DFT results

According to LAK on r2SCAN geometries, an O atom (bonded to 3 In; 3.25 Å from the defect) at an O vacancy with one H 4.2 Å away (charge -1; as H on metal; the missing O was bonded to 1 In and 2 Ga; the metals nearest to the vacant site are Zn at 1.7 Å, In at 1.8 Å, In at 2.3 Å, In at 2.4 Å and Ga at 3.5 Å) in amorphous In-Ga-Zn-O (In:Ga:Zn = 4:1:1) (remark: such values missed their lab check; a learned potential made the glass; metals trap two of the electrons, and in HSE06 such forms are almost never as stable as charge +1) has a quadrupole coupling C_Q of ¹⁷O of 4.91 MHz.
At the r²SCAN level, a Zn atom (bonded to 4 O; 3.28 Å from the defect) at an O vacancy holding one H (charge +1; as H on metal; the missing O was bonded to 1 Ga and 3 Zn; nearest metals Ga at 1.9 Å, Zn at 2.1 Å, Zn at 2.7 Å, Ga at 2.8 Å and Zn at 3.1 Å) in amorphous Ga-Zn oxide (Ga:Zn = 1:1) (remark: such values missed their lab check; a learned potential made the glass) shows a quadrupole coupling C_Q of ⁶⁷Zn of -16.1 MHz and a field-gradient asymmetry η of 0.53.
At the r²SCAN level, wurtzite AlN with 4.17% Li and 8.33% Si on the cation sublattice (stress-free, one quasi-random Al42Si4Li2N48 cell, lowest unconstrained path found for polarization reversal in 48 formula units) (remark: not checked against measurements) shows a switching barrier of 82.1 meV per formula unit.
According to r2SCAN on r2SCAN+rVV10 geometries, the reaction Si-O + H2 → Si-H + H-O of one molecule with one Si-O bond in densified vitreous SiO2 (at one 1.65 Å bond picked for a low transition state, with the attacked Si bonded to 4 O, and the leaving O to 2 Si at an angle of 124° to the bond) (remark: barely checked against measurements; the glass is a bond-switching model; probably about 0.2 eV too low, to judge by coupled cluster on molecules) has a transition-state energy (relative to the free gas and the empty glass) of 1.90 eV and an activation barrier (from the molecule's lowest state beside the bond) of 1.45 eV.
At the rev-vdW-DF2 level, the reaction SiHCl3* → SiHCl2* + Cl* on Si-terminated C54-TiSi2(111) precovered with 3.9 (Cp) per nm² (1.82 nm² cell) (remark: this method missed its lab check on clean surfaces' barriers; the layer has a lower arrangement that the search missed) shows an activation barrier from the adsorbed reactant of 1.89 eV and an energy of the transition state relative to the gas-phase reactant of 1.51 eV.
At the transition-state theory on r2SCAN+rVV10 level, the reaction Ti-O + H2 → Ti-H + H-O of one molecule with one Ti-O bond in vitreous SrTiO3 (at one 1.79 Å bond picked for a low transition state, with the attacked Ti bonded to 5 O, and the leaving O to 1 Ti and 3 Sr at angles of 108°, 119° and 131° to the bond) (remark: not checked against measurements; a learned potential made the glass; other bonds change too; the search is unsure in glasses with a metal; reducing the cations instead may be far more favourable; the attacked bond doesn't fully break; no tunnelling or back reaction) shows a log10 of the rate per bond in s⁻¹ (in equilibrium with the gas at 1 bar, 400 °C) of 0.2 and a log10 of the rate per bond in s⁻¹ (in equilibrium with the gas at 1 bar, 900 °C) of 2.8.
At the r²SCAN level, intergranular diffusion of S along the Σ9 (221)[1-10] symmetric tilt boundary in fcc Ir (remark: this method missed its lab check) shows an energy of the substitutional S above the most stable state of S there of 0.00 eV, an energy of the pair of substitutional S and a vacancy on Ir sites above the most stable state of S there of 0.56 eV and an energy of the S interstitial or interstitialcy above the most stable state of S there of 0.15 eV.
According to LAK on r2SCAN geometries, an O atom (bonded to 2 In and 1 Ga; 2.52 Å from the defect) at interstitial H (charge +1; as a hydroxyl; nearest metals Ga at 2.6 Å, In at 2.7 Å, In at 2.8 Å, In at 2.8 Å and Ga at 3.1 Å) in amorphous In-Ga-O with In:Ga = 2:1 (remark: such values missed their lab check; a learned potential made the glass) has a quadrupole coupling C_Q of ¹⁷O of 4.66 MHz.